DFT results

- 4H-silicon carbide, Re_{C}, 4H, C k site, +3 charge state, off-center Re: r2SCAN meta-GGA off-center displacement of Re 0.96 angstrom